MS2 predicts that LiCuInAlTe₄ in I4̄ (remark: doubtful: it includes the strain energy of another functional's geometry) has an energy of mixing from Cu2InAlTe4 and Li2InAlTe4 in the I-4 structure of 11.65 meV/atom.